Calculated properties

According to HSE06-D3//r2SCAN+rVV10, OH adsorbed on amorphous SiO2 with 4.1 OH per nm² (molecular adsorption, coverage 0.69 nm⁻²) (remark: the same calculation in r2SCAN+rVV10 missed its lab check; distant slab atoms move, so it may depend on the cell's size; one small patch, and a learned potential made the glass; the surface is metastable, as it has a lower form; a bond of the surface opens) has an adsorption energy (negative if bound) of -0.82 eV.
According to r²SCAN, Ti at the coincidence interface of Rh(111) with β-Si3N4(0001) (most stable site, one solute atom per 1.56 nm², matched at 25:3 surface cells, rotated by 30°, Si3N4 strained by 2% and 2%) (remark: an idealized interface, with no sites tried inside the Si3N4) has a shortest Ti-N distance from the solute of 1.99 Å, a shortest Ti-Rh distance from the solute of 2.65 Å, a Bader charge of the Ti solute of 1.66 e and a Voronoi volume of the Ti solute of 14.3 Å³.